Calculated properties

| formula | system | theory | remark | result |
|---|---|---|---|---|
| clean (0001) surface of ruthenium | reaction Ru(tmm)(CO)3 → Ru(tmm)(CO)2* + CO* (Ru(tmm)(CO)3 = tricarbonyl(trimethylenemethane)ruthenium) at a full inhibitor layer of trimethylamine (bound by NMe3 → C3H8N* + ½ H2; 3.2 per nm²), less one molecule per cell,, in-plane cell area 1.57 nm² | rev-vdW-DF2//r2SCAN+rVV10 | not checked against measurements; the inhibitors move aside, over an unknown barrier | ΔE_rxn (separated reactants → adsorbed products) -2.49 eV |
| reaction Al(Me-amd)(CH3)2* → Al(CH3)2* + Me-amd* on Rh(111) | Me-amd: N,N'-dimethylacetamidinate | r2SCAN+rVV10//rev-vdW-DF2 | this method puts whole depositions too far uphill; the slab's lower magnetic state isn't used | ΔE of reaction with adsorbates at infinite separation 0.15 eV |
| the reaction Mo(CH2CHCH2)3(CH2CHCH)* → Mo(CH2CHCH2)3* + CH2CHCH* on Mo(110) | - | r2SCAN+rVV10//rev-vdW-DF2 | this method puts whole depositions too far uphill | ΔE of reaction with adsorbates at infinite separation -0.36 eV |
| reaction step ScBr3* + Al(CH3CH(CH2)CH3)2* → ScBr2* + Al(CH3CH(CH2)CH3)2Br* on Al3Sc(111) with both Al and Sc in the terminating layer | - | RPBE//rev-vdW-DF2 | this method puts whole depositions too far uphill | ΔE of reaction with adsorbates at infinite separation 0.90 eV |
| clean (111) surface of copper | reaction Zr(NMe2)4 → C8H23N4Zr* + H* (by C-H scission; Zr(NMe2)4 = tetrakis(dimethylamido)zirconium) at a full inhibitor layer of acetic acid (bound by AcOH → C2H3O2* + ½ H2; 6.7 per nm²), less one molecule per cell,, in-plane cell area 1.48 nm² | optB88-vdW//r2SCAN+rVV10 | not checked against measurements; the inhibitors move aside, over an unknown barrier | ΔE_rxn (separated reactants → adsorbed products) -1.28 eV |
| dried amorphous SiO2 surface exposing strained Si sites (free OH density 1.4 nm⁻²) | reaction HfCl4 → HfCl3* + Cl*, in-plane cell area 1.45 nm² | r2SCAN+rVV10 | not checked against measurements; one patch of a glass that a learned potential made; other bonds change too; the slab has a lower form | ΔE_rxn (separated reactants → adsorbed products) -2.37 eV |
| the reaction Ni(iPr-amd)2* → Ni(CH3CH(CH3)NC(CH3)NC(CH3)CH3)(iPr-amd)* + H* on Ni-terminated δ-Ni2Si(100) (axes b < a < c) | iPr-amd: N,N'-diisopropylacetamidinate | RPBE//rev-vdW-DF2 | this method puts whole depositions too far uphill | ΔE of reaction with adsorbates at infinite separation -0.34 eV |
| Ti(NH2)F2(a) → Ti(NH)F2(a) + H(a) on TiN(100)-N/Ti | - | r2SCAN+rVV10//rev-vdW-DF2 | this method puts whole depositions too far uphill | ΔE of reaction with adsorbates at infinite separation 0.46 eV |
| clean (110) surface of tungsten | reaction Mo(PhEt)2 → C16H19Mo* + H* (by C-H scission; Mo(PhEt)2 = bis(ethylbenzene)molybdenum) at a full inhibitor layer of acetic acid (bound by AcOH → C2H3O2* + ½ H2; 7.4 per nm²), less one molecule per cell,, in-plane cell area 1.48 nm² | r2SCAN+rVV10 | not checked against measurements | ΔE_rxn (separated reactants → adsorbed products) 0.86 eV |
| amorphous HfO2 with 6.7 OH per nm² | reaction [C4H9S]* + Hf(MeCp)2Me2 → Me* + [C4H9S]Hf(MeCp)2Me (Hf(MeCp)2Me2 = dimethylbis(methylcyclopentadienyl)hafnium) at a full inhibitor layer of butanethiol (bound by BuSH + OH* → C4H9S* + H2O; 3.3 per nm²), 1.19 nm² cell | optB88-vdW//r2SCAN+rVV10 | not checked against measurements; one patch of a glass that a learned potential made; the separated products may be too high | reaction energy including product desorption, relative to the separated reactants 0.51 eV |
| C2H4* dissociation to 2 CH2* on the Al/Ni termination of NiAl(110) | - | RPBE//rev-vdW-DF2 | not checked against measurements | ΔE of reaction with adsorbates at infinite separation 1.39 eV |
| surface reaction CHCCHCHC_ads → CCHCHC_ads + CH_ads over Ir(111) | - | r2SCAN+rVV10//rev-vdW-DF2 | not checked against measurements | ΔE of reaction with adsorbates at infinite separation -0.66 eV |
| Ti(0001) with 0.8 I/nm² on the terrace | etch step *TiI + *I → TiI2(g) (the Ti is an adatom, and takes I from the terrace), 1.19 nm² slab cell | RPBE//r2SCAN+rVV10 | not checked against measurements; its electronic state is in doubt; r2SCAN+rVV10's magnetism here may be an artefact | reaction energy to the adsorbed products, before desorption -0.01 eV |
| the reaction chain-C6* → CCCC* + C2* on Si-terminated C54-TiSi2(111) | chain-C6: a chain of bare carbon atoms | r2SCAN+rVV10//rev-vdW-DF2 | not checked against measurements; the surface itself rearranges | ΔE of reaction with adsorbates at infinite separation 0.81 eV |
| Si(110), with one H on each top Si atom | reaction AsH3 → AsH2* + H* (opening one of the surface's Si-Si bonds), 1.25 nm² cell | rev-vdW-DF2//r2SCAN+rVV10 | not checked against measurements | ΔE_rxn (separated reactants → adsorbed products) 0.11 eV |
| surface reaction COOH_ads → CO_ads + OH_ads at the Al/Ir-terminated (110) surface of IrAl | - | r2SCAN+rVV10//rev-vdW-DF2 | not checked against measurements | ΔE of reaction with adsorbates at infinite separation -0.93 eV |